DFT results

formula  symmetry  functional  average bond length from Pb to its 5 closest atoms [Å]
Tl2Pb2S3  C2/m  r2SCAN  2.924